First-principles data

harmonic transition-state theory on RPBE//rev-vdW-DF2 run on reaction Ru(dmbd)* → Ru* + dmbd* on Ru(0001), dmbd: 2,3-dimethylbutadiene (remark: DFT didn't follow the whole path) finished: log10 of the forward rate constant in s⁻¹ (200 °C) = -4.0, log10 of the forward rate constant in s⁻¹ (300 °C) = -1.3, log10 of the forward rate constant in s⁻¹ (400 °C) = 0.5, log10 of the backward rate constant in s⁻¹ (300 °C, per site at unit coverages) = 4.8
r2SCAN + T-matrix and Boltzmann transport run on diamond (C), substitutional Ir dopant, charge state +1, free-carrier scattering neglected (remark: this method missed its lab check on dopants that give free carriers; rough, as it's largely extrapolated to long waves) finished: lattice thermal conductivity at 300 K (1e21 defects/cm³) = 91.6 W/(m K)
ωB97X-D3(BJ) run on gaseous Ir(SiH2Cl)(C2H4)CpCl finished: dipole moment = 5.64 D
transition-state theory on r2SCAN-D4//PBE0-D3(BJ) with Lindemann falloff run on gas-phase reaction Hf(N(CH3)2)4 → Hf(CH3NCH2)(N(CH3)2)2 + HN(CH3)2 (remark: the same calculation in ωB97M-V missed its lab check on main-group rates; the saddle lies below the separated products) finished: log10 of an upper bound on the rate constant in s⁻¹ (300 °C, in 100 Pa of N2) = -4.0
CCSD(T)//ωB97X-D3(BJ) run on EI fragmentation of gaseous In(OH2) to In⁺ (In(OH2) + e⁻ → In⁺ + H2O + 2e⁻) (remark: not checked against measurements) finished: thermochemical threshold energy at 0 K = 5.86 eV
r2SCAN+rVV10 run on α-Al2O3(0001)-supported In_4 cluster (bare support), adsorbed without reacting with the surface (remark: this method missed its lab check; the flat form isn't level) finished: energy of the heaped or upright form less the flat-lying form = 0.63 eV
PBEsol run on cubic ScAl3 [Pm-3m], randomly distributed O interstitials, 5.8 for every 100 atomic sites of the perfect crystal finished: root-mean-square displacement of the atoms from their lattice sites = 0.09 Å, largest principal strain against the perfect crystal at equal volume (in any cell, uncertain by up to 2 points) = 0.2 %, mean number of Al neighbors of an interstitial = 3, mean number of Sc neighbors of an interstitial = 1
transition-state theory on rev-vdW-DF2//r2SCAN+rVV10 run on α-cristobalite SiO2(101) surface with a single-silanol density of 4.9 nm⁻², reaction O-H* + MoCl5 → O-MoCl4* + HCl (first ligand exchange), 1.63 nm² slab cell (remark: r2SCAN+rVV10 missed its lab check on barriers) finished: log10 of the rate of crossing the barrier in s⁻¹ (from the gas at 1 Torr, per free site, 100 °C) = 1.9, log10 of the rate of crossing the barrier in s⁻¹ (from the gas at 1 Torr, per free site, 200 °C) = 1.3, log10 of the rate of crossing the barrier in s⁻¹ (from the gas at 1 Torr, per free site, 300 °C) = 0.9, log10 of the rate of crossing the barrier in s⁻¹ (from the gas at 1 Torr, per free site, 400 °C) = 0.6, log10 of the rate constant of crossing the barrier in s⁻¹ (from the adsorbed state, 100 °C) = 5.4, log10 of the rate constant of crossing the barrier in s⁻¹ (from the adsorbed state, 200 °C) = 6.8
PBEsol run on orthorhombic HfO2 [Pca2_1], Co hopping between interstitial positions, path: the lowest for long-range travel along one line, charge +3 (remark: a change of spin could lower the barrier; the supercell may bias an open shell's anisotropy; not checked against measurements) finished: lowest principal value of the saddle's elastic dipole less the ground state's orientation average (positive if it expands the crystal) = -9.7 eV, middle principal value of the saddle's elastic dipole less the ground state's orientation average (positive if it expands the crystal) = -5.0 eV, highest principal value of the saddle's elastic dipole less the ground state's orientation average (positive if it expands the crystal) = 10.2 eV
HSE06 on r2SCAN geometries run on amorphous In-Ga-Zn-O (In:Ga:Zn = 5:1:3), O atom (bonded to 1 In and 2 Ga; 2.58 Å from the defect) at interstitial H (charge +1; as a hydroxyl; nearest metals Zn at 2.3 Å, In at 2.6 Å, In at 2.7 Å, In at 2.7 Å and Zn at 3.0 Å) (remark: such values missed their lab check; a learned potential made the glass) finished: quadrupole coupling C_Q of ¹⁷O = 5.60 MHz
rev-vdW-DF2 run on reaction Mo(CH3C(CH2)(CH3)N)((CH3)3CN)(N(CH3)2)2* → Mo((CH3)3CN)(N(CH3)2)2* + CH3C(CH2)(CH3)N* on Mo(111) (remark: this method puts whole depositions too far uphill) finished: reaction energy (each species adsorbed separately) = -1.62 eV
r2SCAN-D4/SMD//B3LYP-D4 with 12 explicit outer waters run on [TaO(OH)3(H2O)2](aq) + H4SiO4(aq) = [Ta(H3SiO4)(OH)4(H2O)](aq) + H2O, ligand, in any protonation state: silicate (remark: not checked against measurements, and ωB97M-V/SMD's mean absolute error on binding constants is 1.8 log units) finished: log10 of the equilibrium constant at 25 °C = 2.9
B2GP-PLYP-D3(BJ)//ωB97X-D3(BJ) run on gaseous V(OH)2, name: dihydroxovanadium (remark: not checked against measurements) finished: vertical ionization energy = 7.77 eV, adiabatic ionization energy = 7.59 eV, vertical electron affinity = 0.03 eV
optB88-vdW//r2SCAN+rVV10 run on OH-terminated amorphous TiO2 (4.1 OH nm⁻²), inhibitor layer of butanethiol (bound by BuSH + OH* → C4H9S* + H2O), lateral cell area: 1.46 nm² (remark: r2SCAN+rVV10 missed its lab check on layers' densities and losses; one patch of a glass that a learned potential made; the full layer is unfavourable at 200 °C and 100 Pa) finished: reaction energy per added molecule (from 2 to 2.7 per nm²) = 0.03 eV, reaction energy per added molecule (from 2.7 to 3.4 per nm²) = 0.34 eV
r2SCAN+rVV10 run on fluorosilicate glass (SiOF) with 7 atomic percent fluorine (model composition Si36F8O68), reaction Si-F + NH3 → Si-NH2 + HF of one molecule with one Si-F bond, at one 1.58 Å bond picked as typical, with the attacked Si bonded to F at 1.58, O at 1.61, O at 1.61 and O at 1.61 Å, and the leaving F to 1 Si, before the molecule comes (remark: the glass is a bond-switching model) finished: Bader charge of the attacked Si = 3.28 e, Bader charge of the leaving F = -0.84 e
DD-r2SCAN run on HfZrO4 [Pc], Au on Hf's site, an ordered alloy, in its lowest form at each charge (remark: not checked against measurements) finished: relaxation volume (charge -1, Fermi level at the valence band top) = 0.8 Å³, relaxation volume (charge -1, Fermi level at the conduction band bottom) = -1.3 Å³, slope of the formation energy with tensile biaxial strain in the (001) plane (charge -1, Fermi level at the valence band top) = 62 meV/%, slope of the formation energy with tensile strain under uniaxial stress along [100] (charge -1, Fermi level at the valence band top) = -1 meV/%
B2GP-PLYP-D3(BJ)//ωB97X-D3(BJ) run on gas-phase dissociative ionization e⁻ + AlCl(NMe2)2 → Al(NMe2)2 + Cl⁺ + 2 e⁻ (remark: not checked against measurements) finished: thermochemical threshold energy at 0 K = 18.10 eV
HSE06 run on orthorhombic Zn3Lu [Pnma], r2SCAN cell and atomic positions, with c > a > b finished: product ρλ of resistivity and mean free path (constant mean free path, along a) = 15.2 ×10⁻¹⁶ Ω m², product ρλ of resistivity and mean free path (constant mean free path, along b) = 12.8 ×10⁻¹⁶ Ω m², product ρλ of resistivity and mean free path (constant mean free path, along c) = 25.2 ×10⁻¹⁶ Ω m², product ρλ of resistivity and mean free path (constant mean free path, from the conductivity's mean over directions) = 16.4 ×10⁻¹⁶ Ω m²
r2SCAN run on amorphous InGaZnO4 (cooled at 3 K/ps), Ga atom (bonded to 5 O; 3.79 Å from the defect) at interstitial H (charge -1; as H on metal; nearest metals In at 1.7 Å, Zn at 2.5 Å, Ga at 2.7 Å, Ga at 2.7 Å and Ga at 3.6 Å) (remark: not checked against measurements; a learned potential made the glass; usually not the lowest form at this charge; includes a lasting rearrangement of the glass; without the cell's charged background, about 0.2 eV higher per unit of positive charge; with the core hole its sign may differ) finished: initial-state Ga 1s binding-energy shift (relative to its element's mean in the defect-free film) = -0.34 eV, initial-state Ga 1s binding-energy shift (relative to the same atom without the defect) = -0.09 eV
HSE06 run on α-quartz GeO2 [P3121], B on Ge's site (remark: not checked against measurements) finished: lowest stable charge = -1 e
PBEsol (partly with r2SCAN force constants) + T-matrix run on bixbyite In2O3, As at an interstitial site, in the q = +3 charge state (remark: not checked against measurements; the defect's scattering is probably a little low; a weak resonance can come from the cell's size; rough, as an atom is too loosely held to be harmonic) finished: resonant phonon-scattering frequency = 0.80 THz
HSE06 on r2SCAN geometries run on amorphous In-Ga-Zn-O (In:Ga:Zn = 2:1:2), O atom (bonded to 4 In and 1 Zn; 3.89 Å from the defect) at interstitial H (charge -1; as H on metal; nearest metals Zn at 1.6 Å, In at 2.0 Å, Zn at 2.8 Å, Zn at 3.5 Å and Zn at 3.6 Å) (remark: such values missed their lab check; a learned potential made the glass; usually not the lowest form at this charge; the sign means little, as η is near 1) finished: quadrupole coupling C_Q of ¹⁷O = -1.33 MHz
r2SCAN+rVV10 run on planar-constrained layered hexagonal phase of Al0.67Sc0.33N with 8.33% of the cations replaced by Ca and 8.33% of the anions by O, stress-free, Al28Sc16Ca4N44O4 SQS supercell, one configuration (remark: not checked against measurements) finished: energy relative to the wurtzite phase = 96.6 meV per formula unit
ωB97M-V/SMD//B3LYP-D4 run on aqueous-phase scission of the gallium–arsenic bond in Ga(OH)2(H2O)-AsH2 (a molecular model for GaAs) by the OH⁻ ion, 1 M etchant, +3 explicit H2O, hydrolytic cleavage (remark: this method missed its lab check; includes the metal's uptake of water; the metal may hold too few waters) finished: electronic energy of the reactant complex relative to the separated reactants = -129.9 kJ/mol, electronic energy of the first transition state relative to the separated reactants (Ga-O forms and Ga-As breaks) = -40.9 kJ/mol, electronic energy of the intermediate relative to the separated reactants (with the bond broken and no new group other than water on the metal) = -51.0 kJ/mol, electronic energy of the second transition state relative to the separated reactants (H transfer) = -38.6 kJ/mol, electronic energy of the product complex relative to the separated reactants = -115.9 kJ/mol
PBE0-D3(BJ) run on gas-phase reaction MoF5(OEt) → MoF5 + OEt (remark: not checked against measurements) finished: bond dissociation enthalpy at 298 K = 253.0 kJ/mol, reaction entropy at 298 K and 1 bar = 198 J/(mol K)
rev-vdW-DF2 run on CH2CN* dissociation to CHCN* + H* at the (111) surface of copper (remark: not checked against measurements) finished: reaction energy (each species adsorbed separately) = 0.57 eV
ωB97M-V//ωB97X-D3(BJ) run on gaseous CoOCl2, name: dichlorooxocobalt (remark: not checked against measurements; the double hybrid and the other functionals disagree) finished: adiabatic electron affinity = 4.72 eV
r2SCAN-D4//ωB97X-D3(BJ) run on ionizing electron–NbF5(CO) collision in the gas phase that yields the NbF5 cation, a neutral CO fragment and 2 free electrons (remark: not checked against measurements) finished: thermochemical threshold energy at 0 K = 13.55 eV
ωB97M-V//r2SCAN+rVV10 with a CCSD(T) cluster correction run on otherwise H-covered 4H-SiC(0001) with bilayer steps, reaction BH2* → BH* + H* (decomposition of an adsorbed fragment; the group's H moves to a surface C atom that is two bonds from its site) at two neighbouring atoms of a step's edge (C-BH2 and bare C), 2.62 nm² cell (remark: r2SCAN+rVV10 missed its lab check on barriers) finished: activation barrier = 1.13 eV
r2SCAN+rVV10 run on Si-substituted wurtzite Al0.75Sc0.25N (cation-site fraction 12.5%) with compensating cation vacancies (cation-site fraction 4.17%), zero stress, single Al28Sc12Si6N48 SQS, homogeneous polarization switching via the nonpolar h-BN-like phase (remark: this method missed its lab check; real films switch at far lower fields) finished: intrinsic coercive field from the path's steepest slope (forward) = 20.7 MV/cm, intrinsic coercive field from the path's steepest slope (backward) = 21.4 MV/cm
transition-state theory on optB88-vdW//r2SCAN+rVV10 run on O-covered TiN(111) (1 ML O in the sites the next N layer would occupy), 1/3 of the O carrying H, HfCl4 adsorbed on a full inhibitor layer of trimethoxy(propyl)silane (bound by Si(nPr)(OMe)3 + H* → SiC5H13O2* + CH4O; 1.8 per nm²), less one molecule per cell,, in-plane cell area 1.62 nm², pressure of the gas 10 Pa (remark: not checked against measurements; with estimated vibrations) finished: log10 of the equilibrium fractional coverage by the intact molecule, ignoring reactions (250 °C) = 0.0
HSE06 on r2SCAN geometries run on amorphous Ga2O3, O atom (neighbours Ga at 1.84 Å (which has 4 O), Ga at 1.92 Å (5 O), Ga at 1.93 Å (3 O); 2.7 Å from the defect) at an O vacancy (charge +1; the missing O was bonded to 3 Ga; nearest metals Ga at 1.9 Å, Ga at 2.3 Å, Ga at 2.5 Å, Ga at 2.7 Å and Ga at 2.9 Å) (remark: not checked against measurements; a learned potential made the glass; the structure isn't a minimum in HSE06; this form is never the stable one in HSE06) finished: isotropic ¹⁷O hyperfine coupling = -129 MHz, principal ¹⁷O hyperfine value (smallest in size) = -118 MHz, principal ¹⁷O hyperfine value (middle in size) = -119 MHz, principal ¹⁷O hyperfine value (largest in size) = -150 MHz